Simulation summary

Task: estimate the HSE06 hybrid DFT result for interstitial H in NaErS2 (R-3m) (remark: 4f levels left out).
Answer: E(-/+) - E_VBM 2.13 eV and E_CBM - E(-/+) 1.12 eV